r2SCAN run on Hf2Ni3Ag (space group P4mm, No. 99) finished: Bader volume averaged over Hf sites = 13.3 Å^3, Bader volume averaged over Ni sites = 14.9 Å^3, Bader volume averaged over Ag sites = 18.9 Å^3
r2SCAN run on SrCa2Ti2O7 (space group P42/mnm, No. 136) finished: Bader volume averaged over Sr sites = 15.3 Å^3, Bader volume averaged over Ca sites = 11.9 Å^3, Bader volume averaged over Ti sites = 6.7 Å^3, Bader volume averaged over O sites = 13.4 Å^3
r2SCAN run on UAs2 (space group P4/nmm, No. 129) finished: Bader volume averaged over U sites = 19.9 Å^3, Bader volume averaged over As sites = 22.9 Å^3
r2SCAN run on Y2ZnGa (space group P4/mmm, No. 123) finished: Bader volume averaged over Y sites = 17.4 Å^3, Bader volume averaged over Zn sites = 26.4 Å^3, Bader volume averaged over Ga sites = 29.4 Å^3
r2SCAN run on Y2MgRh5Si2 (space group P4/mbm, No. 127) finished: Bader volume averaged over Y sites = 14.0 Å^3, Bader volume averaged over Mg sites = 6.0 Å^3, Bader volume averaged over Rh sites = 21.9 Å^3, Bader volume averaged over Si sites = 10.6 Å^3
r2SCAN run on HfZrAu (space group I4mm) finished: Bader volume averaged over Hf sites = 17.9 Å^3, Bader volume averaged over Zr sites = 17.4 Å^3, Bader volume averaged over Au sites = 25.3 Å^3
r²SCAN+rVV10 run on MnCrSe4 (space group P2/m, No. 10) finished: Bader volume averaged over Mn sites = 10.2 Å^3, Bader volume averaged over Cr sites = 10.2 Å^3, Bader volume averaged over Se sites = 25.7 Å^3
r2SCAN run on Nb8V2W (space group C2/m, No. 12) finished: Bader volume averaged over Nb sites = 17.4 Å^3, Bader volume averaged over V sites = 14.0 Å^3, Bader volume averaged over W sites = 21.0 Å^3